Cs2RuCl6 [Fm-3m, no. 225]
functional: r2SCAN+rVV10
ΔHf: -1.62 eV per atom

defect chalcopyrite CdGa2Te4
functional: HSEsol
ΔHf: -0.46 eV per atom

YCrTeO6 [P-31c, no. 163]
functional: r2SCAN
ΔHf: -2.35 eV per atom

Sc2Mo [P4/nmm, no. 129]
functional: r2SCAN
ΔHf: 0.04 eV per atom

Pd5AlSe2 [I4/mmm]
functional: r2SCAN
ΔHf: -0.50 eV per atom

AlTa2O6 [P21/c, no. 14]
functional: r2SCANh
ΔHf: -3.09 eV per atom

clinopyroxene CaZnGe2O6 [C2/c, no. 15]
functional: r2SCAN
ΔHf: -2.15 eV per atom

Ca4MnO5 [C2/m]
functional: r2SCAN
ΔHf: -2.93 eV per atom

LiCa2Nb3O10 [P21/c]
functional: HSE06
ΔHf: -2.89 eV per atom

BeGeAs2 [I-42d, no. 122]
functional: HSE06
ΔHf: -0.25 eV per atom

LaGe [Cmcm]
functional: PBEsol
ΔHf: -0.86 eV per atom

Pr3Ni2B2N3 [I4/mmm, no. 139]
functional: r2SCAN
ΔHf: -1.12 eV per atom

LaPdTl [P-62m, no. 189]
functional: r2SCAN
ΔHf: -0.75 eV per atom

Cu2Mg(PO4)2 [P1, no. 1]
functional: r2SCAN+U+rVV10
ΔHf: -2.15 eV per atom

Nb3B2 [P4/mbm, no. 127]
functional: r2SCAN
ΔHf: -0.72 eV per atom

Sb4Te2S [R-3m, no. 166]
functional: r2SCAN+D4
ΔHf: -0.12 eV per atom

HfSe2S [P21/m]
functional: r2SCAN+rVV10
ΔHf: -1.27 eV per atom

Hg4SeS3 [R3m]
functional: r2SCAN
ΔHf: -0.22 eV per atom

NaMgSn [Imm2, no. 44]
functional: r2SCAN
ΔHf: -0.19 eV per atom

In4SbS8 [Cm]
functional: PBEsol
ΔHf: -0.40 eV per atom

rock-salt ZnO [Fm-3m]
functional: B3LYP
ΔHf: -1.46 eV per atom
observed: ZnO (zincite, P63mc): formation enthalpy = -348 kJ/mol (298 K)

Sr2Nb5O9 [P4/mmm, no. 123]
functional: PBEsol
ΔHf: -2.64 eV per atom

ZrTa2C3 [Immm]
functional: r2SCAN
ΔHf: -0.80 eV per atom

W2BeB [Amm2, no. 38]
functional: r2SCAN
ΔHf: -0.38 eV per atom